At the r²SCAN+rVV10 level, Hf-doped 180° (010) domain wall (Hf on the Zr site) in the polar orthorhombic Pca2_1 phase of ZrO₂ (Pbca-like wall, tetragonal mode reversed, polar layers in registry, charge state 0, defect at (0, 0, 0) in the nonpolar parent cell, one defect per 54 Å² of wall) shows a shortest bond length of Hf at its most favorable position at the domain wall of 2.03 Å, a Bader charge on Hf at the lowest-energy domain-wall site of 2.73 e, a minimum Hf bond length in the lower-energy domain of 2.03 Å and a Bader charge of Hf in its preferred domain of 2.73 e.